Computed values

* cubic SrAg5 (No. 216): DFT (r2SCAN) mean density of states in a window of roughly ±0.4 eV centred on EF 0.426 states/eV per atom
* BaAu3B2 (P6/mmm): DFT (PBEsol) V/N 16.3 Å³ per atom